Simulation summary

| formula | symmetry | case | theory | remark | result |
|---|---|---|---|---|---|
| Sr2La2NiW2O12 | R-3m | at 20 GPa | r2SCAN | - | volume 11 Å^3/atom |
| ZrTeSe4 | C2/m, #12 | (100)-plane biaxial strain: -3% | LDA | doubtful: the gap is so narrow that the bands may be inverted | CBM effective mass 0.35 m₀ |
| Sn3Ga | Pm-3m | on the lattice of Cu3Ga | PBEsol | - | DOS near EF (about ±0.2 eV) 0.385 states/eV per atom; second-order elastic constant C11 801.2 GPa; second-order elastic constant C12 821.5 GPa; second-order elastic constant C44 219.6 GPa |
| CeAuOS | Cmme, #67 | sheared by +3.6% between the [010] and [001] axes | PBEsol | - | magnetization M 0.2 μ_B/atom |
| Ca2SnTe3 | P-3m1, #164 | - | SCAN | - | CBM effective mass 0.25 m₀ |
| MgZnAsH | R-3m | - | MACE-MPA-0 (machine-learned potential) | - | formation energy from the elements -0.3 eV per atom |
| LiLuNiSi | F-43m, #216 | - | HSE06 | - | volume 14 Å^3/atom |
| C3H12AlN | R3m, #160 | - | HSE06+D3(BJ) | - | CBM effective mass 1.68 m₀ |